{"compound": "CsRbPdS2", "space_group": "No. 44", "system": "neutral Rb_i defect, 35-atom host supercell, chemical potentials taken from the elemental phases", "method": "r2SCAN meta-GGA", "ΔEf [eV]": 1.70}
{"compound": "RhPd2In4", "space_group": "No. 139", "system": "neutral Pd_Rh defect, 28-atom host supercell, chemical potentials taken from the elemental phases", "method": "PET-OMat-S (machine-learned potential)", "ΔEf [eV]": -0.11}
{"compound": "Ru2CoCu2Al5", "space_group": "P4mm", "system": "neutral Al-on-Ru antisite (next to 8 Al, 1 Co and 5 Ru), 40-atom cell, from the pure elements", "method": "GGA-PBEsol", "ΔEf [eV]": 0.53}
{"compound": "Sr3PtIn3Sn2", "space_group": "No. 157", "system": "neutral Va_In defect, 27-atom host supercell, chemical potentials taken from the elemental phases", "method": "WC", "remark": "doubtful: it includes the strain energy of another functional's geometry", "ΔEf [eV]": 1.58}
{"compound": "wurtzite ZnS", "space_group": "P63mc", "system": "neutral Zn vacancy, 36-atom cell, S-rich", "method": "GGA-PBEsol", "remark": "doubtful", "ΔEf [eV]": 2.40}
{"compound": "LaRh3Ga2", "space_group": "No. 191", "system": "neutral Va_La defect, 36-atom host supercell, chemical potentials taken from the elemental phases", "method": "GGA-PBEsol", "ΔEf [eV]": 4.18}
{"compound": "Mg3ZnO4", "space_group": "C2/m", "system": "neutral Zn-on-Mg antisite (site 2 of 3), 32-atom cell, from the pure elements", "method": "HSE06 hybrid DFT", "remark": "doubtful: it includes the strain energy of another functional's geometry", "ΔEf [eV]": 2.61}
{"compound": "TiFe4Au", "space_group": "No. 216", "system": "neutral Va_Ti defect, 24-atom host supercell, chemical potentials taken from the elemental phases", "method": "GGA-PBEsol", "remark": "doubtful", "ΔEf [eV]": 4.19}
{"compound": "In2PBi", "space_group": "I-42d", "system": "neutral Bi vacancy, 32-atom cell, from the pure elements", "method": "HSE06 hybrid DFT", "remark": "doubtful: it includes the strain energy of another functional's geometry", "ΔEf [eV]": 2.56}
{"compound": "GaAl3AsSb3", "space_group": "P3m1", "system": "neutral Sb-on-As antisite, 32-atom cell, from the pure elements", "method": "optB86b-vdW", "remark": "doubtful: it includes the strain energy of another functional's geometry", "ΔEf [eV]": 0.31}
{"compound": "Rb2Co2NiS4", "space_group": "No. 69", "system": "neutral Ni_Co defect, 36-atom host supercell, chemical potentials taken from the elemental phases", "method": "HSE06 hybrid DFT", "remark": "doubtful: it includes the strain energy of another functional's geometry", "ΔEf [eV]": -0.20}
{"compound": "Ru8GeSi7", "space_group": "No. 123", "system": "neutral Va_Si defect (site 5 of 5), 32-atom host supercell, chemical potentials taken from the elemental phases", "method": "PET-OMat-S (machine-learned potential)", "ΔEf [eV]": 1.52}
{"compound": "CrAsSe", "space_group": "No. 29", "system": "neutral Se_Cr defect, 24-atom host supercell, chemical potentials taken from the elemental phases", "method": "HSE06 hybrid DFT", "remark": "doubtful: it includes the strain energy of another functional's geometry", "ΔEf [eV]": 3.37}
{"compound": "YSc4InN6", "space_group": "No. 156", "system": "neutral Va_N defect (site 1 of 6), 36-atom host supercell, chemical potentials taken from the elemental phases", "method": "r2SCAN meta-GGA", "ΔEf [eV]": 3.74}
{"compound": "CdHgZn2Te4", "space_group": "Amm2", "system": "neutral Cd vacancy, 32-atom cell, from the pure elements", "method": "r2SCAN+rVV10", "ΔEf [eV]": 2.48}
{"compound": "FrAg2CuSe2", "space_group": "No. 12", "system": "neutral Ag_Cu defect, 24-atom host supercell, chemical potentials taken from the elemental phases", "method": "r2SCAN meta-GGA", "ΔEf [eV]": 0.05}